HISS predicts that the (100) Zn5S4Te surface (space group I-4) (13.0 Å thick film) has a computed electronic band gap of 3.03 eV. BLYP gives a neutral copper vacancy in Sn2CuNi (space group Pmma) (simulation box of 32 atoms) an average DOS within approximately ±0.4 eV of the Fermi level of 0.486 states/eV per atom. HSEsol gives the (110) Pb2SeTe surface (space group Pmn2_1) (12.6 Å thick film) a CBM depth below vacuum of 3.94 eV. DFT-PBEsol predicts that the (100) surface of Ta2NbW2Mo4 (space group C2/m) (6.4 Å film) has an average DOS within approximately ±0.2 eV of the Fermi level of 0.978 states/eV per atom. DFT (r2SCAN) predicts that a neutral Ru-on-Mo antisite in Nb2MoRu (space group P4/mmm) (32-atom cell, from the pure elements) has an energy of formation of -0.08 eV. DFT (r2SCAN) predicts that InCs2Br2Cl3 (space group Fmm2) has an isotropic shear modulus μ (Hill approximation) of 4.43 GPa, an E_Hill of 11.62 GPa, a mixing energy relative to Cs2InCl5 and Cs2InBr5 in the I4mm structure of 3.206 meV per atom, a νH of 0.310, a vL (polycrystal) of 2.153 km s⁻¹ and a polycrystalline transverse sound velocity of 1.130 km s⁻¹. rev-vdW-DF2 predicts that a lead atom occupying a zirconium lattice site in WC-type ZrTe (on 1 of 18 sublattice sites) (remark: doubtful: it includes the strain energy of another functional's geometry) has a ΔE_sub of 2.98 eV. DFT (LDA) predicts that PbCdCs2 (space group Cmcm) has a formation energy per atom of -0.24 eV atom⁻¹. DFT (r2SCAN) gives LuLaO3 (space group R-3) a V/N of 15.5 Å³ per atom. DFT (r2SCAN) gives a neutral palladium vacancy in ZnPd2Sr (space group C2/m) (simulation box of 36 atoms) an average DOS within approximately ±0.4 eV of the Fermi level of 0.337 states/eV per atom. DFT (r2SCAN) gives the (11-20) Ag3Co4Ir surface (space group P3m1) (4.0 Å thick film) an average DOS within approximately ±0.2 eV of the Fermi level of 0.599 states/eV per atom and a largest on-site spin moment of 2.179 μB. r²SCAN+D3(BJ)-ATM gives the (010) CuSc3 surface (space group Pnma) (8.7 Å thick film) a vacuum work function of 3.24 eV. optB86b-vdW gives a neutral tungsten vacancy (next to 2 S and 4 Se) in W2Nb2S3Se5 (space group Pm) (24 atoms per supercell, pure elements as reference) (remark: doubtful: it includes the strain energy of another functional's geometry) an energy of formation of 3.96 eV. DFT (r2SCAN) predicts that ZnRh2Mo (space group P4/mmm) has an average DOS within approximately ±0.2 eV of the Fermi level of 0.582 states/eV per atom and an average Fermi velocity of 5.589 10⁵ m/s. r²SCAN+rVV10 predicts that TiMoB4 (space group P6/mmm) has an average DOS within approximately ±0.4 eV of the Fermi level of 0.335 states/eV per atom. hybrid DFT (HSE06) gives GaRh2Hf (space group I4/mmm) an average DOS within approximately ±0.4 eV of the Fermi level of 0.205 states/eV per atom.